{"formula": "Cd2Ge3", "sg": "C2/m", "xc": "optB86b-vdW", "heat of formation [eV atom⁻¹]": 0.19}
{"formula": "C20H20S2", "sg": "P-1", "xc": "r2SCAN+D3(BJ)", "lowest zone-center optical phonon frequency (negative if imaginary) [cm⁻¹]": 41.57}
{"formula": "HfSe6TiZr", "sg": "Cm", "xc": "r2SCAN+D3(BJ)", "average nearest-neighbor distance at the 3-coordinate Se site [Å]": 2.635}
{"formula": "Co5CuNi2", "sg": "Cmmm", "case": "cell parameters taken from Pt2Co5Cu", "xc": "HSE06", "magnetization M [μB per atom]": 1.46}
{"formula": "Cu2S2SnTe", "sg": "Imm2", "xc": "r2SCAN", "length of lattice vector a [Å]": 4.032, "unit-cell parameter b [Å]": 11.90, "unit-cell parameter c [Å]": 5.649, "ρ [g/cc]": 5.362, "avg. NN distance rNN [Å]": 2.378}
{"formula": "RhSn2", "sg": "Fm-3m", "xc": "PET-OMat-S (machine-learned potential)", "incompressibility [GPa]": 100}
{"formula": "Co2IrMo4Rh", "sg": "P4/mmm", "xc": "PET-OMat-S (machine-learned potential)", "incompressibility [GPa]": 255}
{"formula": "Al2NiSc", "sg": "Cmcm", "case": "uniaxial strain ∥ [100]: +2.4%", "xc": "r2SCAN", "volume [Å^3/atom]": 15.9}
{"formula": "4H-Ge", "sg": "P63/mmc", "case": "+2% uniaxial strain along [0001]", "xc": "Tersoff (force field)", "strain energy [meV per atom]": 4.265, "σ (uniaxial, tension positive) [GPa]": 2.994}
{"formula": "Al2F3", "sg": "C2/m", "xc": "AM05", "DOS near EF (about ±0.2 eV) [states/eV per atom]": 0.058}
{"formula": "Re2V", "sg": "Fd-3m", "xc": "SCAN+rVV10", "remark": "doubtful", "volume [Å^3/atom]": 15.2}
{"formula": "Co2Cu5Ni5", "sg": "C2/m", "case": "-0.75% equibiaxial strain in (001)", "xc": "r2SCAN", "magnetization M [μB per atom]": 0.54}
{"formula": "FeS3U", "sg": "Cmcm", "xc": "SevenNet-l3i5 (machine-learned potential)", "volume [Å^3/atom]": 16.6}
{"formula": "Al3As2B4P5", "sg": "Imm2", "case": "+1.5% biaxial (010) strain at constant perpendicular cell length", "xc": "PBEsol", "strain energy [meV per atom]": 6.017, "average in-plane stress (tensile positive) [GPa]": 4.115}
{"formula": "FeRh3", "sg": "P63/mmc", "xc": "TM", "remark": "not the ground state; doubtful: it includes the strain energy of another functional's geometry", "heat of formation [eV atom⁻¹]": -0.03}
{"formula": "Al2MgSiZn", "sg": "I4mm", "xc": "PBEsol", "lowest zone-center optical phonon frequency (negative if imaginary) [cm⁻¹]": 87.99}